## AlGaZn3 [P63mc]
DFT-PBEsol results
enthalpy of formation: 0.0 eV per atom